Calculated properties

Compound, Symmetry, Case, Functional, Remark, Result
monoclinic FeTi2O2(PO4)2, P21/c, "(100)-oriented surface, a half-occupied layer of Fe termination above O, from the bulk band edges", HSE06 hybrid DFT, -, EA 4.22 eV
tungstenite (tungsten disulfide), P63/mmc, "native tungsten interstitial, in the growth regime where the defect forms most readily", r²SCAN+rVV10 with HSE06 band edges, -, formation energy E_f of the defect with charge -2 for a Fermi level at the top of the valence band 8.73 eV; formation energy E_f of the defect with charge -3 for a Fermi level at the top of the valence band 10.47 eV; formation energy E_f of the defect with charge -4 for a Fermi level at the top of the valence band 12.47 eV
KAgHfTe2Se, P21/m, "F on Se's site, in the growth that favours it most", r²SCAN+rVV10 with HSE06 band edges, -, defect formation energy with EF halfway between the VBM and CBM 1.47 eV
tetragonal ZnBeSi2N4, I-4, "silicon on the beryllium site, in the growth regime where the defect forms most readily", r²SCAN with HSE06 band edges, further charges may be stable, defect formation energy with EF halfway between the VBM and CBM 0.64 eV
Ba2OSe, Pmn21, "Co on Ba's site, site 2a at 0 0.07 0", r²SCAN+rVV10 with HSE06 band edges, further charges may be stable, "E_ZPL (hole capture, initial charge -1) 1.76 eV; Franck–Condon shift for hole capture at charge -1 0.63 eV; average phonon energy for hole capture in charge state -1 28 meV; lower bound on the Huang–Rhys factor S for hole capture in charge state -1 22.5; classical hole capture barrier from the configuration coordinate diagram (initial charge -1) 0.52 eV; vertical emission energy for radiative hole capture by the -1 state 1.14 eV"
beta-Ga2O3, C2/m, In on Ga's site next to interstitial Ga, HSE06 hybrid DFT, -, metastable ε(+3/+2) − Ev 3.64 eV; metastable Ec − ε(+3/+2) 0.54 eV; metastable ε(+2/+1) − Ev 3.43 eV; metastable Ec − ε(+2/+1) 0.75 eV
La3CrWO6S3, P63/m, "(11-20) surface, ending in half a plane of La over S", r2SCAN meta-GGA, -, vertical relaxation of surface lanthanum (negative towards the centre of the slab) -0.48 Å
AlGaN (Al content 50%), P63mc, random-alloy phase, HSE06 hybrid DFT, -, calculated VBM–CBM gap 4.29 eV
cubic Sr2NF (strontium nitride fluoride), Fd-3m, strontium-site vacancy, r²SCAN with HSE06 band edges, -, number of unpaired electrons per defect of charge +4 0.00; number of unpaired electrons per defect of charge +3 1; number of unpaired electrons per defect of charge +2 2; number of unpaired electrons per defect of charge +1 1; number of unpaired electrons per defect of charge -1 1; number of unpaired electrons per defect of charge -2 0.00
rhombohedral YZrAs2, R-3m, "(0001)-oriented surface, a half-occupied layer of Y termination above As", r2SCAN meta-GGA, -, γ_surf 1.72 J/m2
GaAs (gallium arsenide), -, complex formed by a tellurium-on-arsenic substitution and an interstitial hydrogen atom, r2SCAN meta-GGA, -, ε(+2/0) − Ev 0.13 eV
rhombohedral CoSc7I12, R-3, "(11-20)-oriented surface, I termination above I, I and Sc, from the bulk band edges", r²SCAN+rVV10, -, EA 4.20 eV